- intermetallic La4YBi5 (I4/m, #87): r2SCAN+rVV10 ε2^inter(3 eV) 13, ε2^inter(5 eV) 10